Simulation summary

According to r²SCAN+rVV10, TcNbSe₄ (Cm) has a ΔEf of -0.74 eV atom⁻¹.